Task: estimate the RPBE ΔSCF on r2SCAN+rVV10 geometries result for an F atom (bonded to Ru of the surface; F-surface Ru 2.01 Å) of reacted ClF3 (split into ClF2 (on Ru) and F (on Ru)) on (0001) surface of ruthenium with every fcc hollow occupied by one hydrogen atom (surface coverage 0.99 nm⁻²) (remark: not checked against measurements; other products may be lower).
Answer: core-level F 1s binding-energy shift (relative to F bonded to Cl in gaseous ClF3, a mean over 3 such atoms, after adding the adsorbate-free surface's work function) -6.19 eV